First-principles data

Fe2PtNi (I4/mmm), Ru substituting for Fe, 1 in 16
functional: PET-OMat-S (machine-learned potential)
substitutional energy: 0.65 eV

Ti2IrAl3 (No. 194), Co_Ir center, site fraction 1/6
functional: HSE06
substitutional energy: 1.72 eV